Computed values

Formula	System	Method	Remark	Result
a-SiO<sub>2</sub> (4.1 OH/nm²)	reaction O-H* + InCp → O-In* + CpH (InCp = (cyclopentadienyl)indium), 1.45 nm² cell, gas at 10 Pa	transition-state theory on rev-vdW-DF2//r²SCAN+rVV10	this method missed its lab check on sticking probabilities; one patch of a glass that a learned potential made; the adsorbed and transition states count from slightly different forms of the surface; the slab has a lower form	base-10 logarithm of the per-site net rate in s⁻¹ at 150 °C, assuming no competing reactions 1.2; base-10 logarithm of the per-site net rate in s⁻¹ at 250 °C, assuming no competing reactions 1.2; base-10 logarithm of the per-site net rate in s⁻¹ at 350 °C, assuming no competing reactions 1.1; base-10 logarithm of the per-site net rate in s⁻¹ at 450 °C, assuming no competing reactions 1.2
bare molybdenum(110)	reaction [O]* + Mo(CO)6 → [O]Mo(CO)5* + CO at a full inhibitor layer of pivalic acid (bound by tBuCOOH → C5H9O* + O* + ½ H2; 2.6 per nm²), 1.54 nm² cell, gas at 10 Pa	transition-state theory on r²SCAN+rVV10	not checked against measurements; no saddle was found; the product can fall back, so it assumes a further step that takes 1 s; the products lie above the transition state; with estimated vibrations	base-10 logarithm of the per-site net rate in s⁻¹ at 150 °C, assuming no competing reactions -20.9; base-10 logarithm of the per-site net rate in s⁻¹ at 250 °C, assuming no competing reactions -16.9; base-10 logarithm of the per-site net rate in s⁻¹ at 350 °C, assuming no competing reactions -13.8
a-Al<sub>2</sub>O<sub>3</sub> (7.2 OH/nm²)	reaction O-[C3H9Si]* + MoCl5 → O-MoCl4* + [C3H9Si]Cl at a full inhibitor layer of (dimethylamino)trimethylsilane (bound by SiMe3(NMe2) + H* → SiC3H9* + C2H7N; 2.7 per nm²), less one molecule per cell,, 1.11 nm² cell, gas at 10 Pa	transition-state theory on r²SCAN+rVV10	not checked against measurements; one patch of a glass that a learned potential made; the slab has a lower form; with estimated vibrations	base-10 logarithm of the per-site net rate in s⁻¹ at 250 °C, assuming no competing reactions -3.0; base-10 logarithm of the per-site net rate in s⁻¹ at 400 °C, assuming no competing reactions -1.5; base-10 logarithm of the per-site net rate in s⁻¹ at 550 °C, assuming no competing reactions -1.2
amorphous Si<sub>3</sub>N<sub>4</sub> with 4.3 × 10¹⁴ F/cm² and 4.3 × 10¹⁴ NH/cm²	reaction RuO4 → RuO3* + O* (with further changes of bonds, opening one of the surface's Si-N bonds), 1.16 nm² cell, gas at 10 Pa	transition-state theory on rev-vdW-DF2//r²SCAN+rVV10	this method missed its lab check on sticking probabilities; a higher saddle may lie on the way; an unconfirmed saddle; an upper limit; its edge-sharing tetrahedra may be unusually reactive; one patch of a glass that a learned potential made; other bonds change too; the slab has a lower form; with estimated vibrations	base-10 logarithm of the per-site net rate in s⁻¹ at 150 °C, assuming no competing reactions -7.3; base-10 logarithm of the per-site net rate in s⁻¹ at 250 °C, assuming no competing reactions -6.0; base-10 logarithm of the per-site net rate in s⁻¹ at 350 °C, assuming no competing reactions -5.7; base-10 logarithm of the per-site net rate in s⁻¹ at 450 °C, assuming no competing reactions -6.6
bare ruthenium(0001)	reaction Hf(NMe2)4 → C8H23HfN4* + H* (by C-H scission; Hf(NMe2)4 = tetrakis(dimethylamido)hafnium) at a full inhibitor layer of benzaldehyde (bound by benzaldehyde → C7H5O* + ½ H2; 2.5 per nm²), less one molecule per cell,, 1.57 nm² cell, gas at 10 Pa	transition-state theory on rev-vdW-DF2//r²SCAN+rVV10	not checked against measurements; assumes that the H is carried off; with estimated vibrations	base-10 logarithm of the per-site net rate in s⁻¹ at 150 °C, assuming no competing reactions -5.2; base-10 logarithm of the per-site net rate in s⁻¹ at 250 °C, assuming no competing reactions -5.5; base-10 logarithm of the per-site net rate in s⁻¹ at 350 °C, assuming no competing reactions -5.6
bare tungsten(110)	reaction Hf(NEtMe)4 → Hf(NEtMe)3* + NEtMe* (Hf(NEtMe)4 = tetrakis(ethylmethylamido)hafnium) at a full inhibitor layer of pyridine (bound by pyridine → C5H4N* + ½ H2; 4.7 per nm²), less one molecule per cell,, 1.48 nm² cell, gas at 10 Pa	transition-state theory on r²SCAN+rVV10	not checked against measurements; from a constrained structure, not a true saddle; the final products' energy is unknown; with estimated vibrations	base-10 logarithm of the per-site net rate in s⁻¹ at 150 °C, assuming no competing reactions -34.9; base-10 logarithm of the per-site net rate in s⁻¹ at 250 °C, assuming no competing reactions -29.6; base-10 logarithm of the per-site net rate in s⁻¹ at 350 °C, assuming no competing reactions -25.9
bare copper(111)	reaction SiH3(NiPr2) → C6H16NSi* + H* (by C-H scission; SiH3(NiPr2) = (diisopropylamino)silane) at a full inhibitor layer of butanethiol (bound by BuSH → C4H9S* + ½ H2; 6.1 per nm²), less one molecule per cell,, 1.48 nm² cell, gas at 10 Pa	transition-state theory on rev-vdW-DF2//r²SCAN+rVV10	not checked against measurements; a by-product's leaving isn't counted; assumes that the H is carried off; other bonds change too; with estimated vibrations	base-10 logarithm of the per-site net rate in s⁻¹ at 150 °C, assuming no competing reactions -30.2; base-10 logarithm of the per-site net rate in s⁻¹ at 250 °C, assuming no competing reactions -24.7; base-10 logarithm of the per-site net rate in s⁻¹ at 350 °C, assuming no competing reactions -20.9
amorphous HfO2 with 6.7 OH per nm², carrying the product of O-H* + RuO4 → O-RuO3(OH)*	reaction RuO3(OH)* + H2 → (RuO3(OH)·H2)* (with its H-H bond parted), 1.19 nm² cell, gas at 10 Pa	transition-state theory on r²SCAN+rVV10	not checked against measurements; one patch of a glass that a learned potential made	base-10 logarithm of the per-site net rate in s⁻¹ at 150 °C, assuming no competing reactions 1.0; base-10 logarithm of the per-site net rate in s⁻¹ at 250 °C, assuming no competing reactions 1.4; base-10 logarithm of the per-site net rate in s⁻¹ at 350 °C, assuming no competing reactions 1.7; base-10 logarithm of the per-site net rate in s⁻¹ at 450 °C, assuming no competing reactions 1.9